Compound & Space group & Functional & Mean nearest-neighbour (NN) separation for selenium [angstrom] \\
\hline
Na3BSe3 & C2/c & r2SCAN meta-GGA & 1.979 \\
orthorhombic Na3SbSe2S2 & Fmm2, No. 42 & DFT (PBE) & 2.519 \\